Within DFT (r2SCAN), a Si dangling bond (backed by two Si and one Ge) with B in place of the Si near the interface of SiO2 on Si0.5Ge0.5(001) strained to Si (0.8 Å into the Si0.5Ge0.5 from interface 2) (remark: one site in one model; not checked against measurements) is found to have a passivation reaction energy (negative if exothermic) exchanging atoms with α-rhombohedral B and Si (Fermi level at mid-gap of Si0.5Ge0.5) of 0.66 eV.

a Si dangling bond (backed by two Si and one O) with B in place of the Si near the interface of HfSiO4 on Si(001) (0.6 Å into the Si from interface 2, the lower (001) face of Si against HfSiO4) was studied in HISS (remark: one site in one model; not checked against measurements), where its passivation reaction energy (negative if exothermic) exchanging atoms with α-rhombohedral B and Si (Fermi level at mid-gap of Si) equals -0.39 eV.